At the r²SCAN+D4 level, Ga2SeS (P-6m2) shows a heat of formation of -0.75 eV per atom.
At the DFT-PBEsol level, CoCuO2 (P4/mmm, tetragonal) (remark: not the ground state; doubtful: it includes the strain energy of another functional's geometry) shows a heat of formation of -0.57 eV per atom.